First-principles data

HSE gives Ga16YLa15O48 (R32) a calculated energy gap including spin-orbit interaction of 5.51 eV, a density of 7.20 g/cm3 and an energy relative to competing phases of 27 meV per atom.
GGA-PBEsol gives the (010) surface of Lu7Ni2Te2 (Imm2) (no spin) an E_surf of 0.96 J/m².
the study of doping limits (r2SCAN, against HSE06's band edges) gives La2ZnTiO6 (P21/c) an E_F − E_V at the p-type doping limit of 1.59 eV.
r²SCAN predicts that the carbon interstitial in Ru7Mo (P-6m2) has a single-atom carbon binding energy in the host of -1.10 eV, an effective volume of one added carbon atom of 7.7 Å^3 and a change in the cell's net magnetic moment due to a single carbon interstitial of 0.00 Bohr magnetons.
a hydrogen-like model (on r2SCAN+rVV10's band mass) predicts that nitrogen incorporated on the tellurium sublattice in Be4CdTe5 (I-4m2) (remark: a hydrogen-like estimate) has an acceptor CTL w.r.t. VBM of 0.09 eV and an energy separation between the deepest defect level and the nearest band edge of 0.09 eV.
r2SCAN+U gives V3InO9 (C2/c) a density of 3.14 g/cm3 and an energy relative to competing phases of 3 meV per atom.
r²SCAN gives RuHfSi (Ima2) a volume per atom of 15.5 Å³/atom.
r²SCAN predicts that Mn3Co4Si (Im-3m) has an E_f of -0.28 eV atom⁻¹.
r²SCAN predicts that Al2NiCo (P4/mmm) has a square root of the Fermi-surface average of v_F² of 7.12 10⁵ m/s, a ħω_p,a of 6.37 eV, a Drude plasma frequency for E ∥ b of 6.37 eV and a c-axis plasma frequency of 5.56 eV.
HSE predicts that TaAg3S4 (P-43m) has a calculated E_g (direct) of 3.30 eV and a calculated energy gap including spin-orbit interaction of 2.73 eV.
r²SCAN predicts that MoSc3O6 (R-3) has an E_f of -3.29 eV atom⁻¹.
r²SCAN gives CaAu4Zn2 (I4/mmm) a net magnetization of 0.00 μ_B/atom.
r²SCAN gives PdMnTi2Sb2 (R3m) a G of 51 GPa and a Young's modulus E of 132 GPa.
r²SCAN predicts that CdNa2Cl4(111) (Pbam) has an ionisation energy of 7.35 eV.
r²SCAN gives the (010) surface of MnFe5Al6 (Cmmm) a workfunction of 4.59 eV.
r²SCAN gives GaFeMn4(20-1) (C2/m) an E_surf of 1.82 J/m².
r2SCAN+rVV10 predicts that Sr5Ge2Bi (I4/mcm) has a density of 4.87 g/cm3, an energy relative to competing phases of -13 meV per atom, a cohesive energy per atom of 3.40 eV atom⁻¹ and an electronic density of states at the Fermi level N(E_F) of 0.04 per eV per atom.
r2SCAN+rVV10 gives a neutral Al vacancy in La2AlTe (Cmcm) a net magnetic moment of the vacancy supercell relative to the pristine supercell of 0.13 Bohr magnetons.
the study of adsorption in HSE06+D4 (starting from r2SCAN's structures) predicts that the (100) surface of Nb5In2 (C2/m) has a H adsorption energy (HSE06+D4) of -1.34 eV, a N adsorption energy (HSE06+D4) of -3.44 eV and a difference in adsorption energies ΔE_ads(H) − ΔE_ads(N) from D4-corrected HSE06 of 2.10 eV.
r2SCAN+rVV10 gives Mg2TeSe(110) (I-42d) an E_vac − E_CBM (semilocal DFT) of 3.04 eV and an IE (semilocal DFT) of 6.23 eV.
r2SCAN+rVV10 predicts that scheelite-type HfSiO4 (I41/a) has a density of 7.76 g/cm3, an energy relative to competing phases of 56 meV per atom and a cohesive energy per atom of 7.27 eV atom⁻¹. Experiment gives it a density of 7.76 g/cm³ (scheelite type).
r²SCAN predicts that PdCo7Si16 (Fm-3m) has a net magnetization of 0.00 μ_B/atom.
r2SCANh predicts that SnAg16Ca7Se16 (P-3m1) has a calculated energy gap of 1.38 eV.
r²SCAN predicts that AlSc18Y8N27(11-21) (P3m1) (remark: may be polar) has an E_surf of 2.24 J/m².